Computed values

## Ca2Se3O8 (space group P-1, no. 2)
r²SCAN results
ν of the strongest IR band: 775 cm-1
intensity of the strongest infrared line: 731 km/mol
sum of IR intensities: 7062 km/mol
wavenumber of the highest-lying longitudinal polar phonon: 928 cm-1